Calculated properties

Q: What does r2SCAN+rVV10 give for BiAsS₃ in No. 164?
A: The cell volume per atom is 23.5 Å³/atom.

Task: estimate the r2SCAN+rVV10 result for Ge₃Sb₄ in No. 10 (spin-unpolarized).
Answer: cell volume per atom 28.6 Å³/atom

Q: What does r2SCAN meta-GGA give for In₃ScO₃ in No. 143?
A: The cell volume per atom is 16.4 Å³/atom.

Task: estimate the r2SCAN+rVV10 result for Co₂MoTiGe₂ in No. 112.
Answer: cell volume per atom 14.4 Å³/atom

Task: estimate the r2SCAN+rVV10 result for Zn₃O₂S in No. 1.
Answer: cell volume per atom 14.1 Å³/atom

Task: estimate the r2SCAN meta-GGA result for PdRh₂Si₃ in No. 62.
Answer: cell volume per atom 14.1 Å³/atom

Q: What does r2SCAN meta-GGA give for SrK₃F₅ in No. 11?
A: The cell volume per atom is 18.6 Å³/atom.

Task: estimate the r2SCAN+rVV10 result for MnGaAlTe3Se in P3m1.
Answer: cell volume per atom 28.3 Å³/atom

Q: What does r2SCAN meta-GGA give for SnMoBa₂As₄ in No. 2?
A: The cell volume per atom is 29.4 Å³/atom.

Task: estimate the r2SCAN meta-GGA result for Al₂La₄O₉ in No. 14 (spin-unpolarized).
Answer: cell volume per atom 15.8 Å³/atom

Task: estimate the optB86b-vdW result for GaScZn₂S₅ in No. 160.
Answer: cell volume per atom 20.5 Å³/atom

Task: estimate the r2SCAN meta-GGA result for Y3Ge in Pnma.
Answer: cell volume per atom 28.4 Å³/atom

Q: What does r2SCAN meta-GGA give for Rb₃K₁₁Se₃P₄O₁₆ in No. 1?
A: The cell volume per atom is 20.1 Å³/atom.

Task: estimate the r2SCAN+rVV10 result for WCuNO₆ in No. 2.
Answer: cell volume per atom 11.7 Å³/atom

Q: What does r2SCAN meta-GGA give for Zn₂HfMg in No. 139?
A: The cell volume per atom is 17.3 Å³/atom.

Task: estimate the r2SCAN meta-GGA result for Fe₃CaO₄ in No. 121.
Answer: cell volume per atom 11.8 Å³/atom